trigonal VNb2CN2 [P3m1] was studied in SCAN, where its near-Fermi-level density of states (DOS, window half-width ≈ 0.2 eV) equals 0.463 states/eV per atom. Within HSE06@PBE, a sheet of AsSbSTe2 (-1.5% in-plane biaxial strain) (remark: doubtful) is found to have an ionization potential of 5.94 eV.